When ordered Sn0.4Ge0.6S0.2Se0.8 [R3m, No. 160] is calculated with r²SCAN (remark: doubtful: it relaxed to a cell whose proportions differ from the given one's by over 8%), the frequency of the lowest Γ-point optical mode (negative values denote imaginary frequencies) is 33.66 cm⁻¹.
We ran HSE on HfLaAs2 [R-3m, No. 166] and found that its frequency of the lowest Γ-point optical mode (negative values denote imaginary frequencies) is 100.0 cm⁻¹.